Simulation summary

HfSiC2 [P3m1], +1% uniaxial strain along [1-100] / DFT (LDA) / reciprocal of the direction-averaged inverse hole effective mass 1.032 mₑ / strain-induced change in total energy 0.807 meV/atom / uniaxial tensile stress (negative in compression) 2.078 GPa
SrGaGeH [P3m1, No. 156], biaxially strained by +3% in the (0001) plane / DFT-PBEsol / average volume per atom 19 Å^3/atom
VSi$_3$ [I4/mmm, No. 139] / DFT (LDA) / ΔE$_f$ 0.0 eV per atom
AlB2-type lutetium diboride / revPBE+D3(BJ) / incompressibility 188 GPa